Calculated properties

Fe2IrRh6 (C2/m, monoclinic) | MACE-MPA-0 (machine-learned potential) | GH 114.9 GPa | Hill-averaged Young's modulus 297.6 GPa | Voigt-Reuss-Hill Poisson ratio ν_VRH 0.295 | polycrystalline P-wave velocity 5.667 km s⁻¹ | vt (polycrystal) 3.055 km s⁻¹ | ΘD (elastic) 423.2 K
AgCu3Zn4 (P4/mmm, tetragonal), Au substitutional on Cu (Au_Cu) (site 3 of 3), 1 in 12 | r²SCAN (remark: doubtful: the k-mesh, or the interpolation on it, may be too coarse) | a 3.907 Å | lattice parameter c 7.059 Å
In7AlAs8 (I-4m2), Cd substituting for In (site 2 of 2), 1 in 14 | PET-OMAD-S+D3(BJ) (machine-learned potential) | ΔE_sub 0.7 eV
Cs2CaSe2 (C2/c, monoclinic), neutral Ca vacancy defect (Vac_Ca), 30-atom cell | N12 (remark: doubtful: the moment doesn't fit the electron count, so bands are partly filled on this k-mesh) | calculated maximum bandgap in the neighbourhood of the Fermi energy 2.427 eV | calculated occupied-unoccupied gap 0.000 eV
Mg2CdZnO4 (Pm, monoclinic), Ga substitutional on Cd (Ga_Cd) (site 1 of 2), 1 in 4 | HSE | ΔE_sub -1.2 eV
TaRu2Fe(110) surface (Fm-3m, cubic), 4.3 Å film | vdW-DF2 | magnetization M 0.9 Bohr magnetons per atom
SrAg2S2 (I4/mmm, tetragonal) | HSE | calculated band-gap energy 1.5 eV
LaCu2GaGe (P4/nmm) | r²SCAN+SOC | E_f -0.6 eV/atom
LaYSeS(11-20) surface (R3m, rhombohedral), 4.0 Å film | r²SCAN | work function φ 2.6 eV
Fe2CoGe (F-43m, cubic), Li substitutional on Ge (Li_Ge), 1 in 8 | r²SCAN | density of states N(E) averaged over approximately EF ± 0.4 eV 0.634 states/eV per atom | spin polarization ratio near the Fermi energy -33.91 % | total spin magnetic moment of the cell 45.9 μ_B | largest single-site spin moment (m_max) 2.777 μ_B
Nb4W2RuCu (R-3m) | r²SCAN+SOC | density of states N(E) averaged over approximately EF ± 0.4 eV 0.555 states/eV per atom
PtS (P4_2/mmc, tetragonal), Ca substitutional on Pt (Ca_Pt), 1 in 16 | SevenNet-l3i5 (machine-learned potential) | ΔE_sub -2.5 eV